DFT results

Crystal, System, Functional, Remark, "Cu 2p3/2 binding energy (referenced to the Fermi level, calibrated to one measured line) [eV]", Cu 2p3/2 CLS relative to the substrate component [eV]
bare Cu(111), "surface Cu atom (bonded to 9 Cu, and to N and Co of the adsorbate; 0.1 Å below the adsorbate-free surface's top heavy atom) beside intact adsorbed Co(CO)3(NO), coverage 1.14 per nm²", PBEsol ΔSCF on r²SCAN+rVV10 geometries, "its lab check passed, but had no case like this", 932.98, 0.17